1. Al$_3$Nb (I4/mmm, No. 139), P$_{i}$ migration: RPBE on rescaled r2SCAN geometries (remark: not checked against measurements) diffusion barrier in the (001) plane without zero-point correction 0.59 eV, activation energy for migration in the (001) plane including r2SCAN zero-point energy 0.57 eV
2. WSi$_2$ (I4/mmm, No. 139), N$_{i}$ migration: RPBE on rescaled r2SCAN geometries (remark: not checked against measurements) diffusion barrier in the (001) plane without zero-point correction 0.86 eV, activation energy for migration in the (001) plane including r2SCAN zero-point energy 0.84 eV